Calculated properties

| Compound | Space group | System | Method | Remark | Result |
|---|---|---|---|---|---|
| rutile germanium dioxide | P42/mnm, #136 | silicon–arsenic complex (Si_{Ge}–As_{Ge}), charge 0, spin 1/2, about C2v symmetry, nucleus: Si with 6 O at 1.78 to 1.86 Å, part of the defect, 2.86 Å from the atom with the most spin | DD-PBE0 on HSE06 geometries | this charge is never the stable one; the isotropic part lacks core polarization | isotropic ²⁹Si hyperfine coupling a -17.7 MHz; axial ²⁹Si hyperfine coupling b (A∥ = a + 2b) 0.26 MHz |
| rutile TiO2 | P42/mnm | Ru on Ti's site, charge +3, spin 1/2, about Cs symmetry, nucleus: O with 3 Ti at 1.88 to 1.99 Å, 5.45 Å from the atom with the most spin, mean of 4 alike | DFT-HSE06 | - | isotropic ¹⁷O hyperfine coupling a -1.57 MHz; axial ¹⁷O hyperfine coupling b (A∥ = a + 2b) -0.18 MHz; quadrupole coupling eQVzz/h of ¹⁷O 1.74 MHz; field-gradient asymmetry η 0.71; net spin on the atom (in its Voronoi cell) 0.001 electrons |
| amorphous In-Ga-Zn oxide (In:Ga:Zn = 3:2:1) | - | O atom (neighbours Ga at 1.85 Å (which has 4 O), In at 2.07 Å (4 O), In at 2.22 Å (5 O); 2.97 Å from the defect) at an O vacancy holding one H (charge 0; as H on metal; the missing O was bonded to 4 In; nearest metals In at 2.1 Å, In at 2.1 Å, In at 2.1 Å, In at 2.6 Å and In at 2.9 Å) | DFT-r2SCAN | a learned potential made the glass; it may ionize in a larger cell; this form is never the stable one in HSE06 | net s spin on the atom (in its PAW sphere) 0.002 electrons; net p spin on the atom (in its PAW sphere) 0.048 electrons |
| interstitial O near the interface of Al2O3 on GaN(0001) | - | 5.4 Å into the GaN from interface 2, the N face, (000-1), of GaN against Al2O3, bonded to 4 Ga at charge +2, bonded to 2 Ga + 1 N at charge 0 | DFT-r2SCAN | one site in one model; includes a wider rearrangement of the stack; the defect moves or rebonds away from this site; the same calculation in HSE06 missed its lab check | effective correlation energy U (charge +1) 0.29 eV |
| GaN (0001) terminated by OH on 75% of the top Ga sites and H2O on the other 25% | - | reaction O-H* + Ti(NMe2)4 → O-Ti(NMe2)3* + HNMe2 (first ligand exchange), surface cell area 1.05 nm² | ωB97M-V//r²SCAN+rVV10 | r2SCAN+rVV10 missed its lab check on barriers; a higher saddle may lie on the way; other bonds change too; the polar slab has an unscreened field; the saddle covers only a later part of the step; the saddle covers only part of the step; the saddle may be that of another motion | reverse barrier (from the adsorbed products) 0.41 eV |
| clean Ni(111) | - | reaction H2O → OH* + H* (dissociative adsorption), surface cell area 0.83 nm² | RPBE//r²SCAN+rVV10 | not checked against measurements | adsorption energy before reaction (negative if bound) -0.02 eV; reaction energy (from the separated reactants to the product) -0.06 eV |
| gaseous MoH5 | - | name: molybdenum pentahydride | binary-encounter-Bethe (BEB) theory on G0W0 levels//ωB97X-D3(BJ) | not checked against measurements | peak total electron-impact ionization cross section 8.38 Å²; electron energy at the peak of the ionization cross section 64 eV |
| non-crystalline In-Ga oxide of metal composition In:Ga = 3:1 | - | In atom (bonded to 5 O and 1 H; to 6 O without the defect; 2.21 Å from the defect) at an O vacancy holding one H (charge +1; as H on metal; the missing O was bonded to 4 In; nearest metals In at 2.2 Å, In at 2.4 Å, In at 2.6 Å, In at 2.7 Å and Ga at 2.9 Å) | HSE06 on r²SCAN geometries | such values missed their lab check, which had only other elements; a learned potential made the glass | quadrupole coupling C_Q of ¹¹⁵In -284 MHz |